Calculated properties

compound; space group; case; method; result
BaBi2O4; C2/m; hydrogen in an interstitial position; hybrid DFT (HSE06); "(+/-) level relative to the valence band maximum 3.30 eV; (+/-) level's depth below the conduction band minimum 0.41 eV"
Sr3Mg2Cu2As4; P-3m1; Sr vacancy, site 2c at 0 0 0.27; r²SCAN with HSE06 band edges; "(0/-) level relative to the valence band maximum 0.02 eV; (0/-) level's depth below the conduction band minimum 0.98 eV; (-/2-) level relative to the valence band maximum 0.06 eV; (-/2-) level's depth below the conduction band minimum 0.94 eV"